First-principles data

| Compound | Space group | System | Theory | Remark | Closest O-Ti contact [angstrom] | Closest O-Ta contact [angstrom] | Closest O-N contact [angstrom] | O–vacancy distance (vacancy on the nearest ideal Ti site) [angstrom] |
|---|---|---|---|---|---|---|---|---|
| TiTaN2 | I41/amd | O trapped at a vacancy of Ta, O next to 1 Ti and 2 Ta and 3 N, one Ti atom moved from its own site to a site of Ta | r2SCAN meta-GGA | the real crystal is probably full of vacancies, unlike this ideal one | 1.95 | 2.00 | 2.16 | 1.20 |